compound, system, method, shortest bond from adsorbate C to surface W [Å]
C₂H₄(ads) on clean W(110), "molecular adsorption, coverage 0.88 nm⁻²", rev-vdW-DF2, 2.18